Calculated properties

Formula & Symmetry & Functional & Magnetic moment per atom [Bohr magnetons per atom] \\
\hline
AlCo3Cu4 & P3m1, #156 & PBEsol & 0.60 \\